compound, symmetry, functional, formation energy per atom [eV atom⁻¹]
SrCu₄Sn, "F4̄3m, cubic", r2SCAN meta-GGA, -0.09
La₃Ir₄Zn₇, "C2/m, monoclinic", r2SCAN meta-GGA, -0.52
KInSiS4, Cmcm, r²SCAN+rVV10, -0.96
Y₁₃Co₂, "P1̄, triclinic", r2SCAN meta-GGA, 0.03
CaAsO₃, "P1̄, triclinic", r2SCAN meta-GGA, -2.31
Ag₃V₄S₈, "Cm, monoclinic", r2SCAN meta-GGA, -0.87
NiAgAs2, P-3m1, r2SCAN meta-GGA, -0.10
CsUOsO6, Imma, r2SCAN meta-GGA, -2.32
K₂BaNpF₈, "I4̄m2, tetragonal", r2SCAN meta-GGA, -3.79
La7AsCl12, R-3, r²SCAN+rVV10, -2.43
Sr3Th2PuAs6, C2/m, r²SCAN+rVV10, -1.51
Sr₄Au₉Ga₁₃, "P6̄m2, hexagonal", r2SCAN meta-GGA, -0.53